DFT results

CuAuS4 (#13), n-type conduction
functional: r2SCAN+SOC
remark: The undoped crystal's own electrons and holes change the coefficient by 10 μV/K or more up to 10¹⁸ per cm³ at 300 K, up to 10¹⁹ at 600 K and up to 10²⁰ at 900 K, and the second set's often at heavier doping and lower temperature too. Those values hang on the gap, and on giving electrons and holes the same relaxation time. r2SCAN usually makes a gap too narrow. HSE06 gives these bands a gap of 0.71 eV
Seebeck coefficient at 600 K and a carrier concentration of 1e+18 cm⁻³: -70 μV/K
Seebeck coefficient at 600 K and a carrier concentration of 1e+19 cm⁻³: -190 μV/K
Seebeck coefficient at 600 K and a carrier concentration of 1e+20 cm⁻³: -251 μV/K
Seebeck coefficient at 600 K and a carrier concentration of 1e+21 cm⁻³: -96 μV/K

Ca6Te5Se (#12), n-type conduction
functional: HSE06+SOC
Seebeck coefficient at 600 K and a carrier concentration of 1e+18 cm⁻³: -570 μV/K
Seebeck coefficient at 600 K and a carrier concentration of 1e+19 cm⁻³: -372 μV/K
Seebeck coefficient at 600 K and a carrier concentration of 1e+20 cm⁻³: -184 μV/K
Seebeck coefficient at 600 K and a carrier concentration of 1e+21 cm⁻³: -50 μV/K

Ba5As2O2 (#46), p-type transport
functional: r2SCAN+SOC
Seebeck coefficient at 600 K and a carrier concentration of 1e+18 cm⁻³: 680 μV/K
Seebeck coefficient at 600 K and a carrier concentration of 1e+19 cm⁻³: 481 μV/K
Seebeck coefficient at 600 K and a carrier concentration of 1e+20 cm⁻³: 284 μV/K
Seebeck coefficient at 600 K and a carrier concentration of 1e+21 cm⁻³: 95 μV/K

defect chalcopyrite CdGa2Se4 (I-4), holes
functional: HSE06+SOC
Seebeck coefficient at 600 K and a carrier concentration of 1e+18 cm⁻³: 642 μV/K
Seebeck coefficient at 600 K and a carrier concentration of 1e+19 cm⁻³: 446 μV/K
Seebeck coefficient at 600 K and a carrier concentration of 1e+20 cm⁻³: 262 μV/K
Seebeck coefficient at 600 K and a carrier concentration of 1e+21 cm⁻³: 114 μV/K

MgAl2S4 (#62), n-type conduction
functional: r2SCAN+SOC
Seebeck coefficient at 600 K and a carrier concentration of 1e+18 cm⁻³: -598 μV/K
Seebeck coefficient at 600 K and a carrier concentration of 1e+19 cm⁻³: -400 μV/K
Seebeck coefficient at 600 K and a carrier concentration of 1e+20 cm⁻³: -208 μV/K
Seebeck coefficient at 600 K and a carrier concentration of 1e+21 cm⁻³: -59 μV/K

CaAu2F8 (I422), electrons
functional: r2SCAN+SOC
Seebeck coefficient at 600 K and a carrier concentration of 1e+18 cm⁻³: -781 μV/K
Seebeck coefficient at 600 K and a carrier concentration of 1e+19 cm⁻³: -583 μV/K
Seebeck coefficient at 600 K and a carrier concentration of 1e+20 cm⁻³: -385 μV/K
Seebeck coefficient at 600 K and a carrier concentration of 1e+21 cm⁻³: -193 μV/K

CaPtF6 (#148), p-type transport
functional: HSE06+SOC
remark: The holes are so heavy that they may hop rather than move in bands, which the calculation assumes
Seebeck coefficient at 600 K and a carrier concentration of 1e+18 cm⁻³: 850 μV/K
Seebeck coefficient at 600 K and a carrier concentration of 1e+19 cm⁻³: 652 μV/K
Seebeck coefficient at 600 K and a carrier concentration of 1e+20 cm⁻³: 453 μV/K
Seebeck coefficient at 600 K and a carrier concentration of 1e+21 cm⁻³: 252 μV/K

LaAlWO6 (#149), n-type conduction
functional: HSE06+SOC
Seebeck coefficient at 600 K and a carrier concentration of 1e+18 cm⁻³: -624 μV/K
Seebeck coefficient at 600 K and a carrier concentration of 1e+19 cm⁻³: -426 μV/K
Seebeck coefficient at 600 K and a carrier concentration of 1e+20 cm⁻³: -235 μV/K
Seebeck coefficient at 600 K and a carrier concentration of 1e+21 cm⁻³: -85 μV/K